First-principles data

Ge (Fd-3m), ordered alloy with tin at a site fraction x = 1/16 on the germanium sublattice, cell formula Ge15Sn, SG F-43m, charge 0, shear plane (111), shear direction [11-2], other σij = 0 / HSE06 on r2SCAN geometries (remark: not checked against measurements; a rough estimate, from a coarse k-mesh; earlier instabilities weren't tested) / τ_ideal (est. at r2SCAN γ_peak) 6.36 GPa